[TASK on r²SCAN geometries] InAs (space group F-43m) doped with 2.8×10²⁰ cm⁻³ O occupying 1.56% of the As sublattice, periodic array of neutral dopants, at the undoped r2SCAN+rVV10 lattice, no spin-orbit coupling (remark: not checked against measurements; its carriers are neither clearly free nor bound): change in VBM energy due to doping, with the host atom cores as reference = -0.029 eV, unfolded spectral weight of the valence band maximum = 96 %, percentage contribution of oxygen to the valence band maximum (VBM) = 0.4 %
[LAK on r²SCAN geometries] R3m InGaZnO4 with Ge substituted for 6.25% of the Ga atoms (7.7×10²⁰ cm⁻³), crystal with Ga and Zn in separate layers, periodic array of neutral dopants, at the undoped r2SCAN lattice, no spin-orbit coupling (remark: not checked against measurements): change in VBM energy due to doping, with the host atom cores as reference = -0.031 eV, unfolded spectral weight of the valence band maximum = 97 %, percentage contribution of germanium to the valence band maximum (VBM) = 0.0 %, host-core-aligned shift of the conduction band minimum (CBM) with doping = -0.077 eV, unfolded weight at the conduction band edge E_c = 99 %, germanium character of the conduction band edge = 2.1 %
[TASK on r²SCAN geometries] bulk InP (F-43m) in which Be substitutes for 6.25% of the In (N_Be = 1.2×10²¹ cm⁻³), periodic array of neutral dopants, at the undoped r2SCAN+rVV10 lattice, no spin-orbit coupling (remark: not checked against measurements): change in VBM energy due to doping, with the host atom cores as reference = 0.072 eV, unfolded spectral weight of the valence band maximum = 96 %, percentage contribution of beryllium to the valence band maximum (VBM) = 0.7 %, host-core-aligned shift of the conduction band minimum (CBM) with doping = 0.076 eV, unfolded weight at the conduction band edge E_c = 99 %, beryllium character of the conduction band edge = 1.3 %
[TASK on r²SCAN geometries] monoclinic β-Ga2O3 (C2/m) with 2.5% of the Ga atoms replaced by Sb (9.5×10²⁰ cm⁻³), periodic array of neutral dopants, site beside 6 O, at the undoped r2SCAN lattice, site symmetry m, no spin-orbit coupling (remark: not checked against measurements): change in VBM energy due to doping, with the host atom cores as reference = -0.013 eV, unfolded spectral weight of the valence band maximum = 97 %, percentage contribution of antimony to the valence band maximum (VBM) = 0.1 %
[TASK on r²SCAN geometries] Bi-doped Ge (Fd-3m, 6.8×10²⁰ cm⁻³, 1.56 at.% substitutional Bi), periodic array of neutral dopants, at the undoped r2SCAN lattice, no spin-orbit coupling, conduction band edge taken at L (remark: not checked against measurements): change in VBM energy due to doping, with the host atom cores as reference = -0.038 eV, unfolded spectral weight of the valence band maximum = 99 %, percentage contribution of bismuth to the valence band maximum (VBM) = 2.3 %, host-core-aligned shift of the conduction band minimum (CBM) with doping = -0.091 eV, unfolded weight at the conduction band edge E_c = 95 %, bismuth character of the conduction band edge = 2.7 %
[HSE06 on r²SCAN geometries] indium-doped Si3Ge (P-4m2) with [In_Ge] = 1.5×10²¹ cm⁻³ (12.5% of that sublattice), ordered alloy, periodic array of neutral dopants, at the undoped r2SCAN lattice, no spin-orbit coupling (remark: not checked against measurements): change in VBM energy due to doping, with the host atom cores as reference = 0.301 eV, unfolded spectral weight of the valence band maximum = 86 %, percentage contribution of indium to the valence band maximum (VBM) = 9.8 %, host-core-aligned shift of the conduction band minimum (CBM) with doping = 0.091 eV, unfolded weight at the conduction band edge E_c = 96 %, indium character of the conduction band edge = 5.7 %
[r²SCAN] R3m InGaZnO4 with Sc substituted for 6.25% of the In atoms (7.7×10²⁰ cm⁻³), crystal with Ga and Zn in separate layers, periodic array of neutral dopants, at the undoped r2SCAN lattice, no spin-orbit coupling (remark: not checked against measurements): change in VBM energy due to doping, with the host atom cores as reference = -0.001 eV, unfolded spectral weight of the valence band maximum = 100 %, percentage contribution of scandium to the valence band maximum (VBM) = 0.0 %, host-core-aligned shift of the conduction band minimum (CBM) with doping = 0.071 eV, unfolded weight at the conduction band edge E_c = 99 %, scandium character of the conduction band edge = 0.5 %
[r²SCAN] bulk SiGe (F-43m) in which Ga substitutes for 6.25% of the Si (N_Ga = 1.5×10²¹ cm⁻³), ordered alloy, periodic array of neutral dopants, at the undoped r2SCAN lattice, no spin-orbit coupling (remark: not checked against measurements): change in VBM energy due to doping, with the host atom cores as reference = 0.191 eV, unfolded spectral weight of the valence band maximum = 95 %, percentage contribution of gallium to the valence band maximum (VBM) = 5.6 %, host-core-aligned shift of the conduction band minimum (CBM) with doping = 0.111 eV, unfolded weight at the conduction band edge E_c = 98 %, gallium character of the conduction band edge = 2.5 %
[LAK on r²SCAN geometries] InP (F-43m) with Mg on 6.25% of the In sites (1.2×10²¹ cm⁻³), periodic array of neutral dopants, at the undoped r2SCAN+rVV10 lattice, no spin-orbit coupling (remark: not checked against measurements): change in VBM energy due to doping, with the host atom cores as reference = 0.055 eV, unfolded spectral weight of the valence band maximum = 98 %, percentage contribution of magnesium to the valence band maximum (VBM) = 0.5 %, host-core-aligned shift of the conduction band minimum (CBM) with doping = 0.159 eV, unfolded weight at the conduction band edge E_c = 97 %, magnesium character of the conduction band edge = 0.5 %
[TASK on r²SCAN geometries] Te-doped 3C-SiC (F-43m) with 3.7% of the Si sites substituted (1.8×10²¹ cm⁻³), periodic array of neutral dopants, at the undoped r2SCAN lattice, site symmetry -43m, no spin-orbit coupling (remark: not checked against measurements; another form is close in energy, and other methods may prefer it): change in VBM energy due to doping, with the host atom cores as reference = -0.122 eV, unfolded spectral weight of the valence band maximum = 98 %, percentage contribution of tellurium to the valence band maximum (VBM) = 0.8 %, host-core-aligned shift of the conduction band minimum (CBM) with doping = -0.326 eV, unfolded weight at the conduction band edge E_c = 97 %, tellurium character of the conduction band edge = 14 %
[LAK on r²SCAN geometries] monoclinic β polymorph of Ga2O3 (C2/m) with Ga-site La doping (site fraction 8.33%, dopant density 3.2×10²¹/cm³), periodic array of neutral dopants, site beside 6 O, at the undoped r2SCAN lattice, no spin-orbit coupling (remark: not checked against measurements): change in VBM energy due to doping, with the host atom cores as reference = -0.066 eV, unfolded spectral weight of the valence band maximum = 68 %, percentage contribution of lanthanum to the valence band maximum (VBM) = 1.4 %, host-core-aligned shift of the conduction band minimum (CBM) with doping = 0.330 eV, unfolded weight at the conduction band edge E_c = 81 %, lanthanum character of the conduction band edge = 1.0 %
[TASK on r²SCAN geometries] monoclinic β polymorph of Ga2O3 (C2/m) with O-site F doping (site fraction 5.56%, dopant density 3.2×10²¹/cm³), periodic array of neutral dopants, site beside 3 Ga (1 of them tetrahedral), at the undoped r2SCAN lattice, site symmetry m, no spin-orbit coupling (remark: not checked against measurements; another form is close in energy, and other methods may prefer it): change in VBM energy due to doping, with the host atom cores as reference = -0.105 eV, unfolded spectral weight of the valence band maximum = 87 %, percentage contribution of fluorine to the valence band maximum (VBM) = 0.3 %, host-core-aligned shift of the conduction band minimum (CBM) with doping = -0.318 eV, unfolded weight at the conduction band edge E_c = 98 %, fluorine character of the conduction band edge = 1.6 %
[r²SCAN] crystalline InGaZnO4 (R3m) at a substitutional Sn doping level of 1.4×10²¹/cm³ (Ga-site fraction 11.1%), crystal with Ga and Zn in separate layers, periodic array of neutral dopants, at the undoped r2SCAN lattice, no spin-orbit coupling (remark: not checked against measurements): change in VBM energy due to doping, with the host atom cores as reference = -0.037 eV, unfolded spectral weight of the valence band maximum = 97 %, percentage contribution of tin to the valence band maximum (VBM) = 0.1 %, host-core-aligned shift of the conduction band minimum (CBM) with doping = -0.184 eV, unfolded weight at the conduction band edge E_c = 98 %, tin character of the conduction band edge = 4.9 %
[HSE06 on r²SCAN geometries] β-Ga2O3 (C2/m) with Lu on 8.33% of the Ga sites (3.2×10²¹ cm⁻³), periodic array of neutral dopants, site beside 6 O, at the undoped r2SCAN lattice, no spin-orbit coupling (remark: not checked against measurements): change in VBM energy due to doping, with the host atom cores as reference = -0.050 eV, unfolded spectral weight of the valence band maximum = 94 %, percentage contribution of lutetium to the valence band maximum (VBM) = 0.3 %, host-core-aligned shift of the conduction band minimum (CBM) with doping = 0.244 eV, unfolded weight at the conduction band edge E_c = 93 %, lutetium character of the conduction band edge = 2.4 %
[LAK on r²SCAN geometries] Ge (Fd-3m) with In on 0.781% of the Ge sites (3.4×10²⁰ cm⁻³), periodic array of neutral dopants, at the undoped r2SCAN lattice, no spin-orbit coupling, conduction band edge taken at L (remark: not checked against measurements): change in VBM energy due to doping, with the host atom cores as reference = 0.088 eV, unfolded spectral weight of the valence band maximum = 93 %, percentage contribution of indium to the valence band maximum (VBM) = 2.9 %, host-core-aligned shift of the conduction band minimum (CBM) with doping = 0.026 eV, unfolded weight at the conduction band edge E_c = 97 %, indium character of the conduction band edge = 0.2 %
[r²SCAN] SiGe (F-43m) with Al on 3.7% of the Si sites (8.7×10²⁰ cm⁻³), ordered alloy, periodic array of neutral dopants, at the undoped r2SCAN lattice, no spin-orbit coupling (remark: not checked against measurements): change in VBM energy due to doping, with the host atom cores as reference = 0.128 eV, unfolded spectral weight of the valence band maximum = 94 %, percentage contribution of aluminum to the valence band maximum (VBM) = 2.7 %, host-core-aligned shift of the conduction band minimum (CBM) with doping = 0.063 eV, unfolded weight at the conduction band edge E_c = 99 %, aluminum character of the conduction band edge = 1.0 %
[TASK on r²SCAN+rVV10 geometries] 2H-WS2:As (P63/mmc, [As] = 3.7×10²⁰ cm⁻³, 1% of S sites), bulk layered crystal, periodic array of neutral dopants, at the undoped r2SCAN+rVV10 lattice, no spin-orbit coupling (remark: not checked against measurements): change in VBM energy due to doping, with the host atom cores as reference = 0.047 eV, unfolded spectral weight of the valence band maximum = 98 %, percentage contribution of arsenic to the valence band maximum (VBM) = 1.1 %, host-core-aligned shift of the conduction band minimum (CBM) with doping = 0.010 eV, unfolded weight at the conduction band edge E_c = 98 %, arsenic character of the conduction band edge = 0.1 %
[LAK on r²SCAN geometries] β-Ga2O3 (C2/m) with W on 4.17% of the Ga sites (1.6×10²¹ cm⁻³), periodic array of neutral dopants, site beside 6 O, at the undoped r2SCAN lattice, site symmetry m, no spin-orbit coupling (remark: not checked against measurements; dopant states pin the Fermi level, so the carrier count is an estimate): change in VBM energy due to doping, with the host atom cores as reference = -0.041 eV, unfolded spectral weight of the valence band maximum = 98 %, percentage contribution of tungsten to the valence band maximum (VBM) = 0.1 %, minority-spin VBM minus majority-spin VBM = 0.019 eV, host-core-aligned shift of the conduction band minimum (CBM) with doping = 0.107 eV, unfolded weight at the conduction band edge E_c = 82 %
[r²SCAN] monoclinic β polymorph of Ga2O3 (C2/m) with Ga-site Ge doping (site fraction 8.33%, dopant density 3.2×10²¹/cm³), periodic array of neutral dopants, site beside 4 O, at the undoped r2SCAN lattice, site symmetry m, no spin-orbit coupling (remark: not checked against measurements; another form is close in energy, and other methods may prefer it): change in VBM energy due to doping, with the host atom cores as reference = -0.097 eV, unfolded spectral weight of the valence band maximum = 95 %, percentage contribution of germanium to the valence band maximum (VBM) = 0.2 %, host-core-aligned shift of the conduction band minimum (CBM) with doping = -0.388 eV, unfolded weight at the conduction band edge E_c = 94 %, germanium character of the conduction band edge = 11 %
[HSE06 on r²SCAN geometries] Ge (Fd-3m) with B on 1.85% of the Ge sites (8.1×10²⁰ cm⁻³), periodic array of neutral dopants, at the undoped r2SCAN lattice, no spin-orbit coupling, conduction band edge taken at L (remark: not checked against measurements): change in VBM energy due to doping, with the host atom cores as reference = 0.089 eV, unfolded spectral weight of the valence band maximum = 99 %, percentage contribution of boron to the valence band maximum (VBM) = 1.4 %, host-core-aligned shift of the conduction band minimum (CBM) with doping = 0.027 eV, unfolded weight at the conduction band edge E_c = 99 %, boron character of the conduction band edge = 1.5 %
[TASK on r²SCAN geometries] Bi-doped Si (Fd-3m, 7.7×10²⁰ cm⁻³, 1.56 at.% substitutional Bi), periodic array of neutral dopants, at the undoped r2SCAN lattice, no spin-orbit coupling (remark: not checked against measurements): change in VBM energy due to doping, with the host atom cores as reference = -0.025 eV, unfolded spectral weight of the valence band maximum = 99 %, percentage contribution of bismuth to the valence band maximum (VBM) = 3.4 %, host-core-aligned shift of the conduction band minimum (CBM) with doping = -0.114 eV, unfolded weight at the conduction band edge E_c = 82 %, bismuth character of the conduction band edge = 6.7 %
[LAK on r²SCAN geometries] monoclinic β-Ga2O3 (C2/m) with 1.67% of the Ga atoms replaced by W (6.3×10²⁰ cm⁻³), periodic array of neutral dopants, site beside 6 O, at the undoped r2SCAN lattice, site symmetry m, no spin-orbit coupling (remark: not checked against measurements; dopant states pin the Fermi level, so the carrier count is an estimate): change in VBM energy due to doping, with the host atom cores as reference = -0.016 eV, unfolded spectral weight of the valence band maximum = 99 %, percentage contribution of tungsten to the valence band maximum (VBM) = 0.0 %, minority-spin VBM minus majority-spin VBM = 0.008 eV, host-core-aligned shift of the conduction band minimum (CBM) with doping = 0.045 eV, unfolded weight at the conduction band edge E_c = 88 %
[r²SCAN] SiGe (space group F-43m) doped with 7.3×10²⁰ cm⁻³ Ga occupying 3.12% of the Ge sublattice, ordered alloy, periodic array of neutral dopants, at the undoped r2SCAN lattice, no spin-orbit coupling (remark: not checked against measurements): change in VBM energy due to doping, with the host atom cores as reference = 0.103 eV, unfolded spectral weight of the valence band maximum = 97 %, percentage contribution of gallium to the valence band maximum (VBM) = 3.6 %, host-core-aligned shift of the conduction band minimum (CBM) with doping = 0.055 eV, unfolded weight at the conduction band edge E_c = 99 %, gallium character of the conduction band edge = 1.0 %
[HSE06 on r²SCAN geometries] bulk InAs (F-43m) in which Sc substitutes for 6.25% of the In (N_Sc = 1.1×10²¹ cm⁻³), periodic array of neutral dopants, at the undoped r2SCAN+rVV10 lattice, no spin-orbit coupling (remark: not checked against measurements): change in VBM energy due to doping, with the host atom cores as reference = -0.149 eV, unfolded spectral weight of the valence band maximum = 90 %, percentage contribution of scandium to the valence band maximum (VBM) = 5.3 %, host-core-aligned shift of the conduction band minimum (CBM) with doping = 0.209 eV, unfolded weight at the conduction band edge E_c = 93 %, scandium character of the conduction band edge = 1.3 %